Calculations on AsNiSe(001) surface [P213] (t_film = 11.8 Å) with PBE yield a density of states within about 0.2 eV of the Fermi level of 0.493 states/eV per atom.
With PBE+rVV10L, we obtain for molybdenum(110) surface (t_film = 4.5 Å) a density of states within about 0.2 eV of the Fermi level of 1.074 states/eV per atom.